Formula, Space group, Functional, Result
trigonal GdMgCuAs₂, "P3m1, trigonal", r²SCAN, electron density-of-states effective mass 1.2 m₀; NC (300 K) 3.5e+19 cm⁻³; energy separation to the next conduction band of the same spin 0.01 eV; hole effective mass 0.38 m₀; valence band DOS mass 0.67 m₀; valence-band effective DOS at 300 K 1.4e+19 cm⁻³
triclinic La₂GeO₄(CO₃), "P1̄, triclinic", r²SCAN, number of 5d electrons per lanthanum atom in filled states 1.1; band center ε_5d − E_VBM of occupied La states -3.01 eV; number of 4f electrons per lanthanum atom in filled states 0.2; band center ε_4f − E_VBM of occupied La states -1.95 eV; number of 4s electrons per germanium atom in filled states 0.5; band center ε_4s − E_VBM of occupied Ge states -6.58 eV
monoclinic CsCaHgCl₅, "C2/c, monoclinic", r2SCAN+rVV10, size of the Ca NMR quadrupolar coupling CQ 2.67 MHz; highest-frequency Ca NQR line 0.565 MHz
rhombohedral Y₂Pt₆ZnB, "R3̄m, rhombohedral", r²SCAN, Y-site Vzz 4.18 ×10²¹ V/m²; asymmetry parameter of the electric field gradient at Y 0.00; Zn-site Vzz -9.62 ×10²¹ V/m²; asymmetry parameter of the electric field gradient at Zn 0.00; size of the Zn NMR quadrupolar coupling CQ 28.4 MHz; highest-frequency Zn NQR line 8.52 MHz